{"compound": "monoclinic SnGe₃Si₂N₈", "space_group": "Pm, #6", "method": "r2SCAN", "length of lattice vector a [Å]": 7.983, "unit-cell edge length b [Å]": 3.072, "lattice parameter c [Å]": 8.068}
{"compound": "monoclinic Ta₂Nb₂P₃N", "space_group": "C2, #5", "method": "PBEsol", "mixing energy relative to TaNbP₂ and TaNbN₂ in the Imm2 structure [meV per atom]": 217.8}
{"compound": "rhombohedral SnZnSe₂", "space_group": "R3m, #160", "system": "neutral antisite Zn on the Sn sublattice (Zn_Sn), 28-atom cell, from the pure elements", "method": "LDA", "remark": "doubtful: it includes the strain energy of another functional's geometry", "formation energy [eV]": 0.02}
{"compound": "SnGe2STe2", "space_group": "Cm", "system": "(010) surface, 4.2 Å film", "method": "LDA", "calculated energy band gap [eV]": 1.00}
{"compound": "trigonal MnTiAsSb", "space_group": "P3m1, #156", "system": "(11-20) face, 7.5 Å film", "method": "PBE", "γ_surf [J m-2]": 1.01}
{"compound": "1T-SnSe2", "space_group": "P-3m1", "system": "sheet, 5 layers", "method": "PET-OMat-S+D3(BJ) (machine-learned potential)", "cleavage energy [J m-2]": 0.40}
{"compound": "monoclinic WMoSe₃Te", "space_group": "C2/m, #12", "system": "nanosheet, 2 layers", "method": "r2SCAN+D3(BJ)", "directionally averaged hole effective mass (harmonic mean) [m₀]": 1.109}
{"compound": "Ba2CoMnO5", "space_group": "P4/mmm", "method": "PBE", "max. atomic spin moment ms [Bohr magnetons]": 3.452}
{"compound": "monoclinic HfTiSe₂Te₂", "space_group": "Pm, #6", "system": "Sb replacing Te (Sb_Te) (next to 1 Hf and 2 Ti), 1 in 8", "method": "r2SCAN", "remark": "doubtful: it includes the strain energy of another functional's geometry", "substitution energy [eV]": 1.35}
{"compound": "triclinic TlInAl₂Br₈", "space_group": "P-1, #2", "system": "nanosheet, 2 layers", "method": "HSE06@PBE", "electron affinity [eV]": 3.72}
{"compound": "NbWO4", "space_group": "Cmmm", "system": "(100) surface, 7.0 Å film", "method": "LDA", "electron work function [eV]": 5.44}
{"compound": "monoclinic Ni₃Sn₂Bi₂", "space_group": "C2/m, #12", "method": "PBEsol", "shortest interatomic distance [Å]": 2.550}
{"compound": "SnGeSi2O8", "space_group": "Cmm2", "system": "neutral O vacancy (next to 1 Ge, 1 Si and 1 Sn), 24-atom cell, from the pure elements", "method": "PBE", "remark": "doubtful: it includes the strain energy of another functional's geometry", "formation energy [eV]": 3.95}
{"compound": "tetragonal Cs₂ClBr", "space_group": "P4/mmm, #123", "system": "neutral native Cl interstitial (Clᵢ), under +1.2% of biaxial strain in the (001) plane, 32-atom cell", "method": "PBEsol", "calculated width of the largest electronic gap close to EF [eV]": 2.947, "calculated energy gap between occupied and unoccupied states [eV]": 0.423}
{"compound": "tetragonal sodium hydride", "space_group": "I4/mmm, #139", "system": "under +1% of biaxial strain in the (001) plane", "method": "HSE06@PBE", "calculated width of the largest electronic gap close to EF [eV]": 4.769, "calculated energy gap between occupied and unoccupied states [eV]": 4.769}
{"compound": "tetragonal Cd₂SSe", "space_group": "P4/mmm, #123", "system": "(110) face, 5.5 Å film", "method": "LDA", "remark": "doubtful: it includes the strain energy of another functional's geometry", "γ_surf [J m-2]": 0.39}
{"compound": "monoclinic Ga₃Al₃As₃Bi₂Sb", "space_group": "Cm, #8", "system": "(010) face, 6.4 Å film", "method": "PBE", "γ_surf [J m-2]": 0.45}
{"compound": "A15 Mo₃Al", "space_group": "Pm-3n, #223", "method": "PBEsol", "length of lattice vector a [Å]": 4.916, "observed": "a = 4.95 Å (A15)"}
{"compound": "monoclinic TiSiN₂O", "space_group": "Cc, #9", "system": "(010) face, 11.6 Å film", "method": "TPSS", "remark": "doubtful: it includes the strain energy of another functional's geometry", "γ_surf [J m-2]": 1.54}
{"compound": "Sc5AlN6", "space_group": "P2/m", "method": "PET-OMat-S+D3(BJ) (machine-learned potential)", "K0 [GPa]": 213}
{"compound": "Y₂C₂IBr", "system": "Cl replacing Br (Cl_Br) in a sheet, 1 in 4", "method": "PET-MAD-S 1.6 (machine-learned potential)", "substitution energy [eV]": -0.42}
{"compound": "monoclinic WMo₂S₃Se₃", "space_group": "Cm, #8", "system": "nanosheet, 2 layers", "method": "SevenNet-l3i5+D3(BJ) (machine-learned potential)", "cleavage energy [J m-2]": 0.58}
{"compound": "monoclinic Ni₃Sn₂Sb₂", "space_group": "C2/m, #12", "system": "(001) face, 5.2 Å film", "method": "PET-OMat-S (machine-learned potential)", "γ_surf [J m-2]": 0.40}
{"compound": "orthorhombic Ta₂AsP", "space_group": "Imm2, #44", "system": "(100) face, 10.1 Å film", "method": "PET-OMat-S (machine-learned potential)", "γ_surf [J m-2]": 2.30}
{"compound": "rhombohedral antimony telluride", "space_group": "R-3m, #166", "system": "nanosheet, 3 layers", "method": "HSE06", "calculated direct gap Eg,dir [eV]": 0.431}
{"compound": "monoclinic Hf₂SnS₃Se₃", "space_group": "Cm, #8", "system": "nanosheet, 1 layer", "method": "PBE+D3(BJ)", "CBM effective mass [m₀]": 0.36}
{"compound": "orthorhombic Sn₂SSe", "space_group": "Pmn2₁, #31", "system": "(100) face, 8.2 Å film", "method": "PBE", "E_vac − E_VBM [eV]": 5.05}
{"compound": "hexagonal tin carbide", "space_group": "P6₃mc, #186", "method": "PBE", "calculated direct gap Eg,dir [eV]": 0.923}
{"compound": "orthorhombic IrGe", "space_group": "Pnma, #62", "system": "(001) face, 12.5 Å film", "method": "rev-vdW-DF2", "electron work function [eV]": 4.82}
{"compound": "W2Mo2S5Se3", "space_group": "P3m1", "system": "neutral Mo-on-W antisite (next to 3 S and 3 Se), 48-atom cell", "method": "HSE06@PBE", "calculated width of the largest electronic gap close to EF [eV]": 0.778, "calculated energy gap between occupied and unoccupied states [eV]": 0.778}
{"compound": "orthorhombic PtPdSi₂", "space_group": "Pmn2₁, #31", "system": "(010) face, 11.1 Å film", "method": "r2SCAN", "density of states within about 0.2 eV of the Fermi energy [states/eV per atom]": 0.279}
{"compound": "aluminum phosphide", "system": "(110)-oriented slab, about 12 Å thick", "method": "r2SCAN", "E_vac − E_VBM [eV]": 6.02}